Computed values

Ta2NbMn3Co3Ga3 (Imm2)
functional: DFT (LDA)
remark: doubtful: it includes the strain energy of another functional's geometry
excess enthalpy over a mechanical mixture of F-43m TaMnCoGa and F-43m NbMnCoGa: -0.266 meV atom⁻¹